DFT results

crystal, space group, case, method, remark, result, measured
VTiCSi, P-3m1, -, optB88-vdW, -, density of states N(E) averaged over approximately EF ± 0.2 eV 0.451 states/eV per atom, -
Al3Rh2Ta, P4mm, -, MS-B86bl, "doubtful: the average over energy may be far from the value at the Fermi level itself, and can even change the other way", density of states N(E) averaged over approximately EF ± 0.2 eV 0.474 states/eV per atom, -
Sn2Mn2Ba, I4/mmm, -, DFT (LDA), -, density of states N(E) averaged over approximately EF ± 0.2 eV 0.457 states/eV per atom; highest spin moment of any atom 3.268 μB, -
Co, R-3m, -, DFT (LDA), -, density of states N(E) averaged over approximately EF ± 0.2 eV 1.068 states/eV per atom; Fermi velocity averaged over the Fermi surface 2.949 10⁵ m/s; spin polarization around the Fermi energy -39.61 %; highest spin moment of any atom 1.513 μB, "Co (phase not stated): ordered moment = 1.71 μB (for Co, net of 3d and 4s parts, neutron diffraction)"
NbAsP, P4/nmm, on the lattice of HfAsP, DFT (LDA), -, density of states N(E) averaged over approximately EF ± 0.2 eV 0.427 states/eV per atom, -
Ir5Cr, P-62m, -, DFT-r2SCAN, -, density of states N(E) averaged over approximately EF ± 0.2 eV 0.780 states/eV per atom, -
Pt3Al, P-6m2, on the lattice of Au3Al, DFT (LDA), -, density of states N(E) averaged over approximately EF ± 0.2 eV 0.577 states/eV per atom, -
SrPtAl2, R-3m, -, DFT-HSE06, -, density of states N(E) averaged over approximately EF ± 0.2 eV 0.586 states/eV per atom; Fermi velocity averaged over the Fermi surface 4.475 10⁵ m/s, -
PtRh2YB, P4/mmm, -, DFT-r2SCAN, -, density of states N(E) averaged over approximately EF ± 0.2 eV 0.053 states/eV per atom, -
Bi2GaIn, Pmm2, at the lattice parameters of InGaSb2, DFT-HSE06, -, density of states N(E) averaged over approximately EF ± 0.2 eV 0.310 states/eV per atom; Fermi velocity averaged over the Fermi surface 13.89 10⁵ m/s, -
Au5Cr, P4/mmm, -, r²SCAN+rVV10, not the ground state, density of states N(E) averaged over approximately EF ± 0.2 eV 0.446 states/eV per atom; spin polarization around the Fermi energy 24.05 %; highest spin moment of any atom 3.779 μB, -
Sn3Ge2Si3, P3m1, pressure: 2 GPa, DFT-r2SCAN, -, density of states N(E) averaged over approximately EF ± 0.2 eV 0.150 states/eV per atom, -
BaScHg2Al2, P-3m1, -, SCAN, -, density of states N(E) averaged over approximately EF ± 0.2 eV 0.415 states/eV per atom, -
Cu3Au-type SnNi3, -, -, r²SCAN+SOC, -, density of states N(E) averaged over approximately EF ± 0.2 eV 0.668 states/eV per atom; Fermi velocity averaged over the Fermi surface 1.482 10⁵ m/s, -
Y4CNO2, I4/mmm, at the lattice parameters of Sc4CNO2, optB88-vdW, -, density of states N(E) averaged over approximately EF ± 0.2 eV 0.183 states/eV per atom, -
Co4La2Ge3As, Amm2, -, DFT-PBEsol, -, density of states N(E) averaged over approximately EF ± 0.2 eV 0.809 states/eV per atom; spin polarization around the Fermi energy 29.98 %; highest spin moment of any atom 0.525 μB, -
V2NbZrN4, Pmm2, -, SCAN, -, density of states N(E) averaged over approximately EF ± 0.2 eV 0.467 states/eV per atom, -
Ge2O, P-3m1, -, DFT-PBEsol, doubtful: it relaxed to a cell whose proportions differ from the given one's by over 8%, density of states N(E) averaged over approximately EF ± 0.2 eV 0.365 states/eV per atom; Fermi velocity averaged over the Fermi surface 9.618 10⁵ m/s, -
Ga2AuLa3, P4/mmm, -, optPBE-vdW, -, density of states N(E) averaged over approximately EF ± 0.2 eV 0.949 states/eV per atom; shear modulus (VRH average) 19.08 GPa; Young's modulus E in the Hill approximation 51.36 GPa; elastic stiffness coefficient c11 77.54 GPa; elastic stiffness coefficient c12 43.43 GPa; elastic stiffness coefficient c13 49.55 GPa, -
Al3Ru4W, I4/mmm, [100] axis strained uniaxially by -1.5%, rev-vdW-DF2, -, density of states N(E) averaged over approximately EF ± 0.2 eV 0.325 states/eV per atom, -
β-ZrSi, Cmcm, +1% equibiaxial strain in (010), WC, -, density of states N(E) averaged over approximately EF ± 0.2 eV 0.299 states/eV per atom, -
AlV2, Cmcm, pressure: 9 GPa, r²SCAN-L, -, density of states N(E) averaged over approximately EF ± 0.2 eV 0.848 states/eV per atom, -
CuIrMg4, I422, -, r²SCAN+SOC, -, density of states N(E) averaged over approximately EF ± 0.2 eV 0.206 states/eV per atom, -
L12 Rh3Nb, -, +1.5% equibiaxial strain in (110), HSE12, -, density of states N(E) averaged over approximately EF ± 0.2 eV 0.318 states/eV per atom; Fermi velocity averaged over the Fermi surface 7.383 10⁵ m/s; E_strain 11.83 meV/atom; mean in-plane stress σ∥ (positive = tensile) 8.763 GPa, -
AuSb, Cmcm, -, r²SCAN+D4, -, density of states N(E) averaged over approximately EF ± 0.2 eV 0.380 states/eV per atom; Fermi velocity averaged over the Fermi surface 8.653 10⁵ m/s, -
Sn4GeSi3, R3m, +4.5% [1-100]/[0001] shear strain, DFT-PBEsol, doubtful, density of states N(E) averaged over approximately EF ± 0.2 eV 0.227 states/eV per atom, -
Sc3SiC, Pm-3m, -, DFT-PBEsol, -, density of states N(E) averaged over approximately EF ± 0.2 eV 0.451 states/eV per atom; shear modulus (VRH average) 92.56 GPa; Young's modulus E in the Hill approximation 219.2 GPa; elastic stiffness coefficient c11 272.6 GPa; elastic stiffness coefficient c12 36.97 GPa; elastic stiffness coefficient c44 78.71 GPa, -
Au2YGe2, I4/mmm, pressure: 3 GPa, DFT-PBEsol, -, density of states N(E) averaged over approximately EF ± 0.2 eV 0.243 states/eV per atom, -
SnGe6C, P3m1, +1.5% uniaxial strain along [0001], DFT (LDA), -, "density of states N(E) averaged over approximately EF ± 0.2 eV 0.243 states/eV per atom; E_strain 2.424 meV/atom; σ (uniaxial, tension positive) 2.353 GPa", -
Pt2Pd2Zn, Immm, -, optB86b-vdW, -, density of states N(E) averaged over approximately EF ± 0.2 eV 1.053 states/eV per atom, -
Sb3GaN2As2, Amm2, -, DFT-r2SCAN, -, density of states N(E) averaged over approximately EF ± 0.2 eV 0.139 states/eV per atom, -
Pt2CoFe3, P4/mmm, -, DFT-PBEsol, -, density of states N(E) averaged over approximately EF ± 0.2 eV 0.875 states/eV per atom; spin polarization around the Fermi energy -57.65 %; shear modulus (VRH average) 95.30 GPa; Young's modulus E in the Hill approximation 250.3 GPa; elastic stiffness coefficient c11 371.9 GPa; elastic stiffness coefficient c12 97.03 GPa, -